Simulation summary

AlN, Li-vacancy pair (LiAl–VN), charge 0, spin 1/2, about Cs symmetry, nucleus: Al with 4 N at 1.88 to 1.91 Å, 3.0 Å from the atom with the most spin, mean of 2 alike | hybrid DFT (HSE06) (remark: the isotropic part lacks core polarization) | a_iso(²⁷Al): 6.59 MHz | ²⁷Al anisotropic hyperfine constant b (A∥ = a + 2b): 0.49 MHz